DFT results

LC-ωPBE + transition-state theory with a kT/h prefactor predicts that a Ge_2Si≡Ge• centre near the interface of SiO2 on relaxed Si0.25Ge0.75(001) (0.5 Å into the Si0.25Ge0.75 from interface 2, total charge 0, reaction: Ge• + HF → Ge-F + H) (remark: one path at one site in one model; the released atom ends up bonded, not free; not checked against measurements) has a log10 of the ZPE-corrected forward rate constant in s⁻¹ at 125 °C of -4.2, a log10 of the ZPE-corrected forward rate constant in s⁻¹ at 400 °C of 3.0, a decadic logarithm of the ZPVE-corrected rate constant of the reverse reaction in s⁻¹ at 125 °C of -9.0 and a decadic logarithm of the ZPVE-corrected rate constant of the reverse reaction in s⁻¹ at 400 °C of 0.2.